Formula, Case, Method, Remark, Diffusion barrier of the Cu interstitial or interstitialcy along [-101] [eV], Diffusion barrier of the Cu interstitial or interstitialcy along [1-21] [eV]
in-plane Cu diffusion along the coincidence interface between Rh(111) and Si-terminated 3C-SiC(111), "domain-matched at 4:3 surface unit cells, 30° twist, SiC carrying strains of 0.7% and 0.7%", r²SCAN, this method missed its lab check; an idealized interface; may depend on the cell's width, 0.60, 0.60